Si3Ge (P-4m2) with Ti on 6.25% of the Ge sites (7.5×10²⁰ cm⁻³), ordered alloy, periodic array of neutral dopants, at the undoped r2SCAN lattice, no spin-orbit coupling / LAK on r²SCAN geometries (remark: not checked against measurements) / Γ→Z conduction valley energy at fraction 0.33 relative to the conduction band edge (undoped host): 0.156 eV